{"compound": "Si0.5Ge0.5 (100) (2×1) dimer-reconstructed surface, one H per dimer atom, with 6.5 extra O/nm²", "system": "recoil ejection of SiO from the surface, collective outward surface-normal recoil of 17.73 eV on SiO with its co-shared ligands, 1 Si-Ge, 2 Si-O and 1 O-Si substrate bonds, Si 2.45 Å below the highest atom, 1.22 nm² cell, 0 K, one trajectory", "method": "r²SCAN molecular dynamics", "perpendicular kinetic energy E⊥ of SiO at 80.94 fs [eV]": 1.23, "perpendicular kinetic energy E⊥ of SiO at 103.4 fs [eV]": 1.06, "perpendicular kinetic energy E⊥ of SiO at 125.9 fs [eV]": 1.11}